| formula | system | method | remark | overall energy of reaction per atom etched [eV] |
|---|---|---|---|---|
| bare MgO(100) | reaction Mg* + 2 HCl(g) + 2 CH3CN(g) → Mg vacancy holding 2 H + MgCl2(CH3CN)2(g) at a top Mg atom (originally bonded to 5 O), 1.41 nm² cell | r²SCAN+rVV10 | not checked against measurements | -0.92 |